DFT results

* Al2Ga2AsSb3 [Pmm2]: GGA-PBEsol bulk modulus 56 GPa